Simulation summary

Within RPBE, B substituting for Si at the metastable form of the coincidence interface of C54 TiSi2(001) with N-terminated TiN(111) (solute coverage of one atom per 1.38 nm², surface unit cells matched 7:19, relative rotation 4.2°, -3.1% and -3.6% strain on TiN, a < b < c setting) (remark: not checked against measurements; an idealized interface, with no sites tried inside the TiN; the clean interface may be only metastable; the solute relaxes over 1 Å off that site) is found to have a solute binding energy at the most stable site relative to a substitutional site in bulk TiSi$_{2}$, negative if bound of -1.49 eV.
Within DFT-r2SCAN, Mo on an interfacial Si site (coherent interface, C54 TiSi$_{2}$(001) / O-terminated α-quartz SiO$_{2}$(0001)) (solute coverage of one atom per 0.59 nm², surface unit cells matched 1:1, relative rotation 0.1°, -2.9% and -3.4% strain on SiO$_{2}$, a < b < c setting) (remark: not checked against measurements; an idealized interface, with no sites tried inside the SiO2; may not be fully relaxed) is found to have a solute binding energy at the most stable site relative to a substitutional site in bulk TiSi$_{2}$, negative if bound of -1.42 eV.
Within DFT-r2SCAN, Co on the Si site at the (131) twin boundary in C54 TiSi$_{2}$ (substituted atom: Si, distance to boundary plane: 1.8 Å, area per solute: 0.73 nm², axis convention: a < b < c) (remark: not checked against measurements) is found to have an impurity segregation energy with respect to a substitutional lattice site in bulk TiSi$_{2}$ (negative if bound) of -0.49 eV.